Calculated properties

[DFT-r2SCAN] Nb3Mo3Si2 (R32, No. 155): Nb 4d contribution to N(EF) in states per eV per Nb atom = 0.33, Mo 4d contribution to N(EF) in states per eV per Mo atom = 0.48, Si 3p contribution to N(EF) in states per eV per Si atom = 0.081